First-principles data

[BLYP] In4Cu15 (P4/mmm, tetragonal), Pt substituting for Cu (PtCu) (site 2 of 6), 6.67% Pt doping: D(E) averaged from about 0.4 eV below to about 0.4 eV above EF = 0.298 states/eV per atom
[hybrid DFT (HSE06)] SnNi6GeSe8 (Imm2, orthorhombic): D(E) averaged from about 0.4 eV below to about 0.4 eV above EF = 0.592 states/eV per atom
[HISS] MoNbSSe3 (Pmm2, orthorhombic), neutral Nb vacancy (VNb) (next to 6 Se), 24 atoms per supercell (remark: doubtful: the cell, or its vacuum, may be too small for this result): D(E) averaged from about 0.4 eV below to about 0.4 eV above EF = 0.257 states/eV per atom
[HSE06+D3(BJ)] Hf3S5Te (P3m1, trigonal), Sb substituting for Te (SbTe), 1 out of 4: D(E) averaged from about 0.4 eV below to about 0.4 eV above EF = 0.150 states/eV per atom
[r²SCAN+SOC] AlZnYLa (F-43m, cubic), Hf substituting for La (HfLa), 1 out of 8: D(E) averaged from about 0.4 eV below to about 0.4 eV above EF = 0.657 states/eV per atom
[hybrid DFT (HSE06)] GaCrTaC (P-3m1, trigonal), Se substituting for C (SeC) (next to 6 Cr), 1 out of 8: D(E) averaged from about 0.4 eV below to about 0.4 eV above EF = 0.380 states/eV per atom
[r²SCAN+rVV10] NbZrTe4 (P-3m1, trigonal), Ta substituting for Nb (TaNb), 1 out of 4: D(E) averaged from about 0.4 eV below to about 0.4 eV above EF = 0.458 states/eV per atom
[rev-vdW-DF2] G-phase Al12Mn, W substituting for Mn (WMn), 1 out of 4: D(E) averaged from about 0.4 eV below to about 0.4 eV above EF = 0.310 states/eV per atom
[DFT (PBEsol)] Sc4C2SbTe (P-6m2, hexagonal): D(E) averaged from about 0.4 eV below to about 0.4 eV above EF = 0.346 states/eV per atom
[hybrid DFT (HSE06)] In3MoZr4 (P4/mmm, tetragonal), Hf substituting for Zr (HfZr) (13-fold site), 1 out of 16: D(E) averaged from about 0.4 eV below to about 0.4 eV above EF = 0.496 states/eV per atom
[r²SCAN+rVV10] Ag5CuSn2 (Fmm2): D(E) averaged from about 0.4 eV below to about 0.4 eV above EF = 0.261 states/eV per atom
[MS0] Rh5Sc2B2Ge (P4/mbm, tetragonal), As substituting for Ge (AsGe), 1 out of 4: D(E) averaged from about 0.4 eV below to about 0.4 eV above EF = 0.242 states/eV per atom